{"compound": "wurtzite Al0.75Sc0.25N with Y on 8.33% of the cation sites", "system": "(0001) film at +3% biaxial strain, one quasi-random Al32Sc12Y4N48 cell", "method": "r2SCAN+rVV10", "remark": "not checked against measurements", "ε11^S (static, ⊥ c)": 10.24, "static dielectric tensor component ε33 at fixed strain": 15.81}